DFT results

1. gaseous GeF2I2, name: difluorodiiodogermane: ωB97M-V//ωB97X-D3(BJ) vertical IE 10.26 eV
2. gaseous SbH2(OMe), name: dihydrido(methoxo)antimony: CCSD(T)//ωB97X-D3(BJ) (remark: not checked against measurements) vertical IE 9.83 eV, ionization energy (adiabatic) 9.03 eV, electron affinity (adiabatic) 0.03 eV, VDE of the anion 0.47 eV
3. gaseous MoO2(NH2)2, name: diamidodioxomolybdenum: PBE0-D3(BJ)//ωB97X-D3(BJ) (remark: not checked against measurements) vertical IE 9.58 eV, ionization energy (adiabatic) 9.45 eV, electron affinity (adiabatic) 1.03 eV, VDE of the anion 2.19 eV
4. gaseous BH2(NCO), name: (isocyanato)borane: B2GP-PLYP-D3(BJ)//ωB97X-D3(BJ) (remark: not checked against measurements) vertical IE 11.14 eV, ionization energy (adiabatic) 10.71 eV, electron affinity (adiabatic) 0.20 eV, VDE of the anion 0.28 eV
5. gaseous W(CO)5, name: pentacarbonyltungsten: PBE0-D3(BJ)//ωB97X-D3(BJ) (remark: not checked against measurements) vertical IE 8.42 eV, ionization energy (adiabatic) 8.35 eV, vertical first electron affinity 2.01 eV, electron affinity (adiabatic) 2.26 eV, VDE of the anion 2.40 eV
6. gaseous Si(tBu)Cl2, name: (tert-butyl)dichlorosilicon: r2SCAN-D4//ωB97X-D3(BJ) (remark: not checked against measurements) vertical IE 8.05 eV, ionization energy (adiabatic) 7.09 eV, vertical first electron affinity 1.17 eV, VDE of the anion 2.69 eV
7. gaseous EtPO3H2, name: ethylphosphonic acid: B2GP-PLYP-D3(BJ)//ωB97X-D3(BJ) vertical IE 10.94 eV
8. gaseous TaCl2Br, name: bromodichlorotantalum: CCSD(T)//ωB97X-D3(BJ) (remark: not checked against measurements; a ground state's spin is unsure) vertical IE 7.60 eV, ionization energy (adiabatic) 7.38 eV, vertical first electron affinity 1.47 eV, electron affinity (adiabatic) 1.53 eV
9. gaseous dmbd, name: 2,3-dimethyl-1,3-butadiene: CCSD(T)//ωB97X-D3(BJ) vertical IE 8.93 eV, ionization energy (adiabatic) 8.65 eV
10. gaseous ReF, name: rhenium monofluoride: PBE0-D3(BJ)//ωB97X-D3(BJ) (remark: not checked against measurements; includes a large, rough spin-orbit shift; a ground state's spin is unsure) vertical IE 8.09 eV, ionization energy (adiabatic) 8.06 eV, vertical first electron affinity 0.99 eV, electron affinity (adiabatic) 1.19 eV
11. gaseous InMe3(SMe2), name: (dimethyl sulfide)trimethylindium: ωB97M-V//ωB97X-D3(BJ) (remark: not checked against measurements) vertical IE 8.49 eV, ionization energy (adiabatic) 7.44 eV
12. gaseous ZrF3Cl, name: chlorotrifluorozirconium: PBE0-D3(BJ)//ωB97X-D3(BJ) vertical IE 12.47 eV
13. gaseous SnCl2(OEt), name: dichloro(ethoxo)tin: B2GP-PLYP-D3(BJ)//ωB97X-D3(BJ) (remark: not checked against measurements) vertical IE 9.01 eV, vertical first electron affinity 2.94 eV, electron affinity (adiabatic) 3.83 eV, VDE of the anion 4.42 eV
14. gaseous Os(OH)4, name: tetrahydroxoosmium: CCSD(T)//ωB97X-D3(BJ) (remark: not checked against measurements; a ground state's spin is unsure) vertical IE 8.79 eV, ionization energy (adiabatic) 8.29 eV, vertical first electron affinity 1.97 eV, electron affinity (adiabatic) 2.52 eV
15. gaseous NiCl2(NMe3), name: dichloro(trimethylamine)nickel: ωB97M-V//ωB97X-D3(BJ) (remark: not checked against measurements; spin-contaminated) vertical IE 9.81 eV
16. gaseous SnMe(CF3), name: methyl(trifluoromethyl)tin: CCSD(T)//ωB97X-D3(BJ) (remark: not checked against measurements) vertical IE 9.10 eV, ionization energy (adiabatic) 8.67 eV, vertical first electron affinity 1.38 eV, electron affinity (adiabatic) 1.50 eV, VDE of the anion 1.57 eV
17. gaseous ZnMeCl, name: chloro(methyl)zinc: r2SCAN-D4//ωB97X-D3(BJ) (remark: this method's mean absolute error is over its lab check's limit) vertical IE 10.65 eV
18. gaseous AsCl2(OEt), name: dichloro(ethoxy)arsine: B2GP-PLYP-D3(BJ)//ωB97X-D3(BJ) (remark: not checked against measurements) vertical IE 10.52 eV, electron affinity (adiabatic) 1.32 eV, VDE of the anion 3.27 eV
19. gaseous GaMe(iPr), name: isopropyl(methyl)gallium: r2SCAN-D4//ωB97X-D3(BJ) (remark: not checked against measurements) vertical IE 6.80 eV, ionization energy (adiabatic) 5.86 eV, vertical first electron affinity 0.55 eV, electron affinity (adiabatic) 0.97 eV, VDE of the anion 1.23 eV
20. gaseous PhNHMe, name: N-methylaniline: PBE0-D3(BJ)//ωB97X-D3(BJ) vertical IE 7.47 eV, ionization energy (adiabatic) 7.22 eV
21. gaseous PCl2(OtBu), name: (tert-butoxy)dichlorophosphine: ωB97M-V//ωB97X-D3(BJ) (remark: not checked against measurements) vertical IE 9.73 eV, ionization energy (adiabatic) 8.85 eV, electron affinity (adiabatic) 0.91 eV, VDE of the anion 3.16 eV
22. gaseous MgMe, name: methylmagnesium: B2GP-PLYP-D3(BJ)//ωB97X-D3(BJ) (remark: not checked against measurements) vertical IE 6.61 eV, ionization energy (adiabatic) 6.59 eV, vertical first electron affinity 0.72 eV, electron affinity (adiabatic) 0.78 eV, VDE of the anion 0.77 eV
23. gaseous ZrO2, name: zirconium dioxide: CCSD(T)//ωB97X-D3(BJ) (remark: not checked against measurements) vertical IE 9.22 eV, vertical first electron affinity 1.55 eV, electron affinity (adiabatic) 1.66 eV, VDE of the anion 1.66 eV
24. gaseous P(iPr)Cl2, name: dichloro(isopropyl)phosphine: B2GP-PLYP-D3(BJ)//ωB97X-D3(BJ) vertical IE 9.32 eV